According to HSE, Cu2InBS4 (#82) (remark: doubtful: it includes the strain energy of another functional's geometry) has a ΔE_mix vs. I-42d CuInS2 and I-42d CuBS2 of 23.01 meV per atom.